First-principles data

SiP (space group P63/mmc); r²SCAN+rVV10; bulk elastic modulus: 41 GPa